DFT results

RPBE//rev-vdW-DF2 gives CH3CHCHCH2(a) → CH2CHCHCH2(a) + H(a) on the Ru(0001) facet (remark: not checked against measurements) a reaction energy (each species adsorbed separately) of -0.21 eV.
RPBE//rev-vdW-DF2 gives c-[C(C)CHCHCHCHCH]* → CHCHCHCHCHCC* on Mo(110) (remark: not checked against measurements) a reaction energy (each species adsorbed separately) of -0.33 eV.